compound, system, theory, remark, binding energy (positive if bound) relative to interstitial H 6.9 Å into the amorphous HfO2 (Fermi level at the VBM of Si) [eV], binding energy (positive if bound) relative to interstitial H 6.9 Å into the amorphous HfO2 (Fermi level at mid-gap of Si) [eV]
O vacancy with added H near the HfO2/Si(001) interface, "0.3 Å into the amorphous HfO2 from interface 1, the upper (001) face of Si against HfO2", HSE06, one site in one model; the defect moves or rebonds away from this site; a nearby site is lower; the passivant doesn't stay bonded at the defect; includes a wider rearrangement of the stack; not checked against measurements, 1.80, 0.67